Simulation summary

- triclinic AlNaSn<sub>5</sub> in P1, triclinic: r2SCAN+rVV10 calculated E<sub>gap</sub> 0.62 eV
- TiVC2 in Pmmn: DFT-PBEsol total magnetic moment per atom 0.00 Bohr magnetons per atom